Simulation summary

r²SCAN gives the (312) surface of Sc2Nb3Si3 (space group Cmcm) a γ$_{surf}$ of 2.0 J/m^2. HSE06+D3 gives wurtzite mercuric selenide an E$_{form}$ of -0.3 eV atom⁻¹. Experimentally, HgSe (F-43m) has a formation enthalpy of -10.4 kcal/mol (298 K). r2SCAN+rVV10 predicts that the (010) surface of BaPt2SnBi (space group P21/m) has a work function Φ of 3.8 eV. GGA-PBEsol predicts that rhombohedral Sc$_4$Sr$_3$O$_9$ (space group R3, no. 146) has a total magnetic moment per atom of 0.0 μB per atom. HSE gives LuAl3C3 (space group P63/mmc) a calculated lowest direct bandgap of 2.01 eV and a calculated energy gap including spin-orbit interaction of 0.70 eV. r2SCAN+rVV10 predicts that orthorhombic TlSc$_4$S$_2$ (space group Cmcm, no. 63) has a B$_0$ of 90 GPa. r²SCAN gives hexagonal InZr$_4$C$_2$Sb (space group P$\bar{6}$m2, no. 187) an E$_{form}$ of -0.9 eV atom⁻¹. HSE gives IrP2 (space group P21/c) a calculated lowest direct bandgap of 2.15 eV and a calculated energy gap including spin-orbit interaction of 1.19 eV. In the lab, IrP2 (P21/c) shows an optical gap of 1.1 eV (298 K). r2SCAN+rVV10 predicts that tetragonal La$_2$CaTe$_4$ (space group I$\bar{4}$2d, no. 122) has a volume per atom of 32 A^3/atom. r²SCAN gives Pb2SiO6 (space group C2/c) a total magnetic moment per atom of 0.0 μB per atom. r2SCAN+rVV10 gives trigonal SnPd$_6$Y$_2$ (space group P$\bar{3}$m1, no. 164) a shear modulus of 21 GPa and a Young's modulus of 60 GPa. r2SCAN+U predicts that dehydrated dioptase (copper metasilicate) has an E$_{form}$ of -2.2 eV atom⁻¹. r²SCAN gives As as a dilute alloying solute in B20 nickel monosilicide (space group P2$_1$3, no. 198) a dissolution energy of arsenic of 1.25 eV, an As solution enthalpy at saturation of 1.34 eV and a V(cell with one As solute) − V(pristine cell) of 5.7 Å^3. r2SCAN+rVV10 predicts that orthorhombic InCd$_2$AgS$_4$ (space group Pmn2$_1$, no. 31) has an E$_{form}$ of -0.7 eV atom⁻¹. r2SCAN+U gives triclinic Li$_2$Mn$_2$P$_3$O$_{12}$ (space group P$\bar{1}$, no. 2) an E$_{form}$ of -2.4 eV atom⁻¹. an optimally tuned hybrid (PBE-based) gives rhombohedral MoBi$_6$O$_{12}$ (space group R$\bar{3}$, no. 148) a tuned fraction of short-range exact exchange of 18.3 % and a spatial spread of the Wannier orbital on which the hybrid functional is tuned of 1.61 Å².